DFT results

Calculations on F_C at the Si-core 90° Shockley partial in the basal plane of hexagonal C1 Si1 (P63mc, no. 186) (4H polytype, Burgers vector 1/3⟨1-100⟩, line along ⟨11-20⟩, glide plane (0001), core structure: glide set, with the single-period reconstruction, one defect per 12.3 Å of line) with r²SCAN (remark: this method missed its lab check in Si; the clean core has a lower form, which was corrected for) yield a dislocation binding energy of the defect with charge +1, positive if attractive of 2.25 eV, a dislocation binding energy of the defect with charge 0, positive if attractive of 2.95 eV and a dislocation binding energy of the defect with charge -1, positive if attractive of 3.73 eV.